Computed values

Na₆VF₈ (space group Fm-3m, No. 225) by r2SCAN+U => mean Na Bader volume 8.0 Å³, mean V Bader volume 10.1 Å³, mean F Bader volume 16.6 Å³
AgTeO2F (space group P21/m) by r2SCAN+rVV10 shifted to the HSE06 gap => direct absorption edge (α = 1 μm⁻¹) 3.85 eV, computed energy difference ΔE (absorption onset minus band gap) 0.78 eV, direct absorption edge (α = 10 μm⁻¹) 4.28 eV, direct contribution to the absorption coefficient at 589 nm 0.00 per μm, ideal solar cell efficiency η (thickness L = 0.5 μm, direct absorption) 0.8 %